Fe4PdNi7 [#2] / r²SCAN+rVV10 / electronic density of states near the Fermi level (within about 0.4 eV): 0.777 states/eV per atom / spin polarization near the Fermi level: -64.72 % / largest on-site spin moment: 3.103 μ_B
La8RuIrPt2 [P2/m] / HSE03 / electronic density of states near the Fermi level (within about 0.4 eV): 0.821 states/eV per atom
LiMn3S4F2 [#164], Sn atom occupying a Mn lattice site (Sn_Mn) (next to 3 F and 3 S), 1-in-9 replacement / r²SCAN / electronic density of states near the Fermi level (within about 0.4 eV): 0.234 states/eV per atom / spin polarization near the Fermi level: 66.85 % / net μ_spin per cell: 32.99 μ_B / largest on-site spin moment: 4.403 μ_B
Ca2Cu4ZnGa3 [P-4m2] / HSE06 / electronic density of states near the Fermi level (within about 0.4 eV): 0.381 states/eV per atom
Ti3Ta3V2C4 [#156], Hf atom occupying a Ta lattice site (Hf_Ta) (site 2 of 3), 1-in-12 replacement / optPBE-vdW / electronic density of states near the Fermi level (within about 0.4 eV): 0.714 states/eV per atom / spin polarization near the Fermi level: 14.59 % / largest on-site spin moment: 1.373 μ_B
YScAsSe [#160], neutral missing Y atom (v_Y), supercell size: 52 atoms / mBEEF / electronic density of states near the Fermi level (within about 0.4 eV): 0.403 states/eV per atom
LaFe [#166], Ca atom occupying a La lattice site (Ca_La), 1-in-14 replacement / GGA-PBEsol / electronic density of states near the Fermi level (within about 0.4 eV): 1.214 states/eV per atom / spin polarization near the Fermi level: -4.91 % / net μ_spin per cell: 16.59 μ_B / largest on-site spin moment: 1.218 μ_B
Sb5Se5S2 [C2/m] / LDA / electronic density of states near the Fermi level (within about 0.4 eV): 0.302 states/eV per atom
Co2PtCu5 [Cmmm] / HSEsol / electronic density of states near the Fermi level (within about 0.4 eV): 0.249 states/eV per atom / spin polarization near the Fermi level: -17.17 % / largest on-site spin moment: 2.336 μ_B
palladium diselenide (PdSe2) [#205] / r²SCAN / electronic density of states near the Fermi level (within about 0.4 eV): 0.555 states/eV per atom
Nb5Si3 [P63/mcm], V substituting for Si, 1 in 12 / r²SCAN+SOC / electronic density of states near the Fermi level (within about 0.4 eV): 0.636 states/eV per atom
VRuCoSi3 [#160], neutral H at an interstitial site (H_i), supercell size: 24 atoms / OFR2 / electronic density of states near the Fermi level (within about 0.4 eV): 0.521 states/eV per atom
MgIn9Ga2 [#123] / GGA-PBEsol / electronic density of states near the Fermi level (within about 0.4 eV): 0.416 states/eV per atom
ScV2B6 [#191] / HSE06 / electronic density of states near the Fermi level (within about 0.4 eV): 0.244 states/eV per atom
Hf5Ru6Sn [#71], neutral missing Hf atom (v_Hf) (site 3 of 3), supercell size: 24 atoms / r²SCAN / electronic density of states near the Fermi level (within about 0.4 eV): 0.499 states/eV per atom
TaCuAl2 [#123], neutral Cu-on-Al antisite (Cu_Al), supercell size: 32 atoms / LDA / electronic density of states near the Fermi level (within about 0.4 eV): 0.308 states/eV per atom